First-principles data

compound, system, method, remark, result
α-cristobalite SiO2(101) with 4.9 single silanols per nm², "etch step (*O)3SiF + H2S(g) → (*O)2SiF(SH) + *OH (H2S breaking the Si-O back bond), 1.63 nm² cell", r²SCAN+rVV10, charges from the smooth valence density, Bader charge of the reacting Si atom at the transition state 3.18 e; Bader charge of the reacting O atom at the transition state -1.54 e; Bader charge of the reacting S atom at the transition state -0.49 e; Bader charge of the reacting H atom at the transition state 0.57 e
amorphous Si3N4 with 4.3 F and 4.3 NH per nm², "reaction Mo(CO)6 → MoC6O6* (in which the surface's Si-N bond parts), 1.16 nm² cell", r²SCAN+rVV10, one patch of a glass that a learned potential made; the slab has a lower form, Bader charge of the reacting Si atom at the transition state 3.17 e; Bader charge of the reacting N atom at the transition state -1.68 e; Bader charge of the reacting C atom at the transition state 0.86 e; Bader charge of the reacting O atom at the transition state -1.29 e